Calculated properties

* isolated Ti(ads) at step B (triangular microfacet) of Os(0001): transition-state theory on RPBE with r2SCAN+rVV10's prefactor (remark: the same calculation in r2SCAN+rVV10 missed its lab check on barriers) rate per path of hopping on the terrace (25 °C) 690000 s⁻¹, rate per path of hopping on the terrace (100 °C) 1.5e+07 s⁻¹, rate per path of hopping on the terrace (250 °C) 5.3e+08 s⁻¹, rate per path of hopping on the terrace (400 °C) 3.8e+09 s⁻¹
* (-111) face of monoclinic-phase HfO2 hydroxylated to 2.3 terminal and 2.3 bridging OH nm⁻² with 2.3 coadsorbed H2O nm⁻², surface Hf atom (bonded to 7 O, and to F of the adsorbate; 2.4 Å below the adsorbate-free surface's top heavy atom) beside reacted F2 (split into 2 × F (on Hf)), surface coverage 0.76 nm⁻²: HSE06 ΔSCF on r2SCAN+rVV10 geometries (remark: its lab check passed, but had no case like this; other products may be lower; less sure for a transition metal in a compound) core-level Hf 4f7/2 binding-energy shift (relative to the substrate's own line) 0.31 eV
* α-cristobalite SiO2(101) with 4.9 single silanols per nm², C atom (in C3H7O2V; bonded to H, O and 2 C) of the adsorbed product of the step O-VO(OiPr)2* + H → O-VO(OiPr)* + iPrOH (earlier: VO(OiPr)3 binds at O-H and loses OiPr as iPrOH), coverage 0.61 per nm²: HSE06 ΔSCF on r2SCAN+rVV10 geometries (remark: its lab check passed, but had no case like this; the product may have lower forms) core-level C 1s binding energy (from the vacuum level of the adsorbate-free surface, calibrated to one measured line) 291.58 eV
* SiH(CH3)3(ads) → Si(CH3)3(ads) + H(ads) on Me-amd-precovered (3.1 nm⁻²) Ru(0001), 1.59 nm² cell, Me-amd: N,N'-dimethylacetamidinate: harmonic transition-state theory on RPBE//rev-vdW-DF2 (remark: the barrier may be too high, as the path starts above the reactants' lowest state; may be too fast, as any rise to the separated fragments isn't counted; the reactant is unbound in this method, so this means little) log10 of the forward rate constant in s⁻¹ (200 °C) -21.0, log10 of the forward rate constant in s⁻¹ (300 °C) -15.6, log10 of the forward rate constant in s⁻¹ (400 °C) -11.9
* the transition state of the gas-phase protolysis TaCl5 + PH3 → Ta(PH2)Cl4 + HCl, singlet path: ωB97X-D3(BJ) Ta-Cl distance (breaking bond) 2.71 Å, Ta-Cl Mayer bond order (breaking bond) 0.47, H-P distance (breaking bond) 1.83 Å, H-P Mayer bond order (breaking bond) 0.33, Ta-P distance (forming bond) 2.58 Å, Ta-P Mayer bond order (forming bond) 0.87
* V_O near the GeO2/Ge(001) interface, 0.6 Å into the amorphous GeO2 from interface 1, total charge 0, reaction: among the atoms of Ge-Ge + HCl, a step that breaks Ge-Ge and O-H and forms Ge-Cl, Ge-O, Ge-H and Ge-O: r2SCAN+rVV10 (remark: one path at one site in one model; may include a change elsewhere in the stack; not checked against measurements) reaction energy (final less initial state) -1.67 eV
* gaseous GaMe(dmae), name: (2-dimethylaminoethoxo)(methyl)gallium: G0W0@ωB97X-D3(BJ)//ωB97X-D3(BJ) (remark: not checked against measurements) binding energy of occupied level 25 (counted from the highest, with levels of like energy grouped) 23.8 eV, binding energy of occupied level 26 (counted from the highest, with levels of like energy grouped) 24.0 eV, binding energy of occupied level 27 (counted from the highest, with levels of like energy grouped) 24.7 eV, binding energy of occupied level 28 (counted from the highest, with levels of like energy grouped) 24.7 eV, binding energy of occupied level 29 (counted from the highest, with levels of like energy grouped) 29.1 eV, binding energy of occupied level 30 (counted from the highest, with levels of like energy grouped) 29.9 eV
* borosilicate glass (Si30B8O72 model, Si:B = 15:4), reaction Si-O + NH3 → Si-NH2 + H-O of one molecule with one Si-O bond, in the pre-reactive complex for attack at Si in 4-fold O coordination, at a typical 1.61 Å bond to a leaving O that links 2 Si at an angle of 144°: r2SCAN+rVV10 (remark: the glass is a bond-switching model) Bader charge of the attacked Si 3.28 e, Bader charge of the leaving O -1.63 e, Bader charge of the molecule's N -1.17 e, Bader charge of the transferred H 0.40 e
* surface reaction Si2H6* → SiH3SiH2* + H* over CoSi(100) (Co/Si termination) at an iPr-dad coverage of 0.6 per nm², 1.56 nm² cell, iPr-dad: 1,4-diisopropyl-1,4-diazabutadiene: rev-vdW-DF2 (remark: not checked against measurements; it may split as it lands) reaction energy (each species adsorbed separately) -0.68 eV
* trigonal W2C (tungsten semicarbide) (P-31m), Cd interstitial: optB86b-vdW on r2SCAN geometries (remark: not checked against measurements) solution energy (against bulk Cd) 6.87 eV
* c-CeO2(100) (fluorite, Fm-3m, free-standing slab, 4 cation layers), zero adsorbate coverage: LDA on r2SCAN+rVV10 geometries (remark: not checked against measurements) surface energy (mean of both faces) 1.89 J/m2, energy relative to the bulk cubic (fluorite, Fm-3m) phase 866.2 meV per cation, magnitude of the difference between its faces' vacuum levels 0.01 eV
* 3C-silicon carbide (F-43m), N-on-C substitution complexed with a B-on-C substitution, 3C polytype, charge +1, spin 1/2, about Cs symmetry, nucleus: B with 4 Si at 1.91 to 1.98 Å, part of the defect and with the most spin: HSE06 quadrupole coupling eQVzz/h of ¹¹B 1.98 MHz, field-gradient asymmetry η 0.06, net spin on the atom (in its Voronoi cell) 0.323 electrons, net s spin on the atom (in its PAW sphere) 0.009 electrons, net p spin on the atom (in its PAW sphere) 0.187 electrons
* In-Ga-O in the amorphous phase (In:Ga at. ratio 3:1), In atom (neighbours O at 2.03, 2.05, 2.15 and 2.21 Å; nearest metal Ga at 3.12 Å; 2.26 Å from the defect) at an O vacancy (charge +1; the missing O was bonded to 2 In and 1 Ga; nearest metals Ga at 1.7 Å, In at 2.3 Å, In at 2.4 Å, In at 3.1 Å and Ga at 3.5 Å): r2SCAN (remark: a learned potential made the glass; this form is never the stable one in HSE06) net s spin on the atom (in its PAW sphere) 0.002 electrons, net p spin on the atom (in its PAW sphere) 0.003 electrons, net d spin on the atom (in its PAW sphere) 0.008 electrons
* ordered Hf0.5Zr0.5O2 (Pc), Ti-on-Hf substitution complexed with a Ga-on-Hf substitution, polar orthorhombic phase, Hf and Zr in alternate (001) planes, charge 0, spin 1/2, about C1 symmetry, nucleus: Ga with 4 O at 1.90 to 1.97 Å, part of the defect, 2.81 Å from the atom with the most spin: PBEsol on HSE06 geometries (remark: a lower, rearranged state exists) quadrupole coupling eQVzz/h of ⁶⁹Ga 22.0 MHz, net spin on the atom (in its Voronoi cell) 0.000 electrons
* monoclinic ZrO2 (P21/c), interstitial N, net spin 1 μB at charge 0 and 0 μB at charge -1, in a metastable form at charge 0: HISS (remark: one charge is never the lowest (negative U); such barriers missed their lab check, and real ones can be far lower) classical capture barrier from the configuration-coordinate curves (electron capture at charge 0) 0.40 eV, Marcus capture barrier (electron capture at charge 0) 0.30 eV
* amorphous form of In2O3, In atom (neighbours O at 2.09, 2.13, 2.13, 2.16, 2.41 and 2.62 Å; nearest metal In at 3.06 Å; 2.49 Å from the defect) at an O vacancy (charge +2; the missing O was bonded to 4 In; nearest metals In at 2.3 Å, In at 2.5 Å, In at 2.5 Å, In at 2.7 Å and In at 3.7 Å): HSE06 ΔSCF on r2SCAN geometries (remark: not checked against measurements; a learned potential made the glass; without the cell's charged background, about 0.2 eV higher per unit of positive charge) core-level In 3d binding-energy shift (relative to its element's mean in the defect-free film) 0.40 eV
* amorphous In-Zn oxide (In:Zn = 2:1), defect-free, quenched sample 5: HSE06 ΔSCF on r2SCAN geometries (remark: such values missed their lab check; a learned potential made the glass) change in the mean binding-energy difference O 1s less In 3d (relative to crystalline In2O3) -0.13 eV, change in the mean binding-energy difference O 1s less Zn 2p (relative to crystalline ZnO) -0.57 eV
* β-gallia (C2/m), Li interstitial complexed with an Al-on-Ga substitution, charge +1, on the Ga site with 6 O at 1.94 to 2.07 Å, atom: Al with 6 O at 1.87 to 1.99 Å, part of the defect: r2SCAN ΔSCF (remark: such values missed their lab check, which had only other elements) core-level Al 2p binding-energy shift (relative to Al on Ga's site at charge 0) 0.40 eV, initial-state part of the Al 2p shift (relative to Al on Ga's site at charge 0) 0.40 eV, final-state (screening) part of the Al 2p shift (relative to Al on Ga's site at charge 0) 0.00 eV
* 2H-MoS2 (P63/mmc), C on S's site next to C on S's site, 2H polytype, at the measured lattice, charge -1, D3h symmetry, local vibrational mode: the 2nd highest of 5, shared by the defect's C and C, 2-fold degenerate: r2SCAN harmonic wavenumber 699 cm-1, harmonic wavenumber (from the fewer displacements used to compare functionals) 701 cm-1, harmonic wavenumber (¹³C in place of ¹²C at both of the defect's C) 675 cm-1
* decomposition HCOOH* → HCO* + OH* at 1.7 (EtCp) nm⁻² precoverage on Rh(211), cell cross-section 1.78 nm^2: harmonic transition-state theory on RPBE//rev-vdW-DF2 log10 of the forward rate constant in s⁻¹ (200 °C) 4.3, log10 of the forward rate constant in s⁻¹ (300 °C) 5.6, log10 of the forward rate constant in s⁻¹ (400 °C) 6.6, log10 of the backward rate constant in s⁻¹ (300 °C, per site at unit coverages) 0.6
* TiN/o-Hf0.5Zr0.5O2/TiN stack in short circuit ((001)-oriented Pca2_1 film, Ti-terminated (111) electrodes), 8 cation planes thick, ordered alloy, rock-salt TiN strained to fit the film, abrupt single-domain model, polarization counted from cubic fluorite, with Ta in place of the metal of the electrode's first plane at its top interface, polarized toward the top interface, at the interface that the polarization points away from: r2SCAN+rVV10 (remark: not checked against measurements) distance from the film's outermost cations to the electrode's first plane 2.79 Å, buckling of the electrode's first plane 0.17 Å, Bader charge of the nearer half of the electrode 5.85 e/nm², mean Bader charge of the film's outermost O -1.40 e, greatest height of the film's O beyond its outermost cations 1.69 Å
* amorphous In-Ga-Zn oxide (In:Ga:Zn = 3:2:1), O atom (bonded to 1 In, 1 Ga and 1 Zn at 1.84 to 2.09 Å), defect-free, quenched sample 4: r2SCAN with semicore states (remark: such values missed their lab check; a learned potential made the glass; the sign means little, as η is near 1) quadrupole coupling C_Q of ¹⁷O 5.21 MHz
* ZnO (zinc(II) oxide), Si-on-Zn substitution complexed with an Ag-on-Zn substitution, charge +2, spin 1/2, about C1 symmetry, nucleus: O with 3 Zn at 1.95 to 1.98 Å and 1 Ag at 2.06 Å, 2.06 Å from the atom with the most spin: HSE06 net p spin on the atom (in its PAW sphere) 0.132 electrons
* periodic stack of TiO2 and ZrO2 (101) layers sharing one rutile lattice, P21/c phase, 3/1 cation-layer periodicity, no external stress: r2SCAN+rVV10 (remark: not checked against measurements; the rutile cell can't hold a distortion that may lower it) effective coordination number of Zr 6, largest displacement of Zr from its ideal site 0.00 Å, largest displacement of O from its ideal site 0.17 Å